1. PtPd₂ in P3̄m1, trigonal, substitutional Ga on the Pt site, 1 in 9: DFT (PBE) (remark: doubtful: it includes the strain energy of another functional's geometry) substitutional energy -1.64 eV
2. WO3 in Cmcm, Mo substituting for W, 1 in 8: PET-OMAD-S (machine-learned potential) (remark: doubtful: the cells may differ in a second way, such as a distortion that only some of them made, so their differences needn't come from the stated change) substitutional energy 0.97 eV
3. CuAu-ordered GaAlN₂ in P4̄m2, tetragonal, substitutional O on the N site, 1 in 16: MACE-MPA-0 (machine-learned potential) substitutional energy -2.25 eV
4. cubic Gd₂O₃, substitutional N on the O site, 1 in 24: SevenNet-0+D3(BJ) (machine-learned potential) substitutional energy 4.81 eV